DFT results

S at the Σ7 (21-30)[0001] symmetric tilt grain boundary in hcp Ru, one solute atom per 0.61 nm² by r2SCAN (remark: not checked against measurements; the host has moments that may be an artifact) → FS segregation energy with the solute in its most stable site on either fracture surface, substitutional site in bulk Ru as zero (negative = bound) -5.12 eV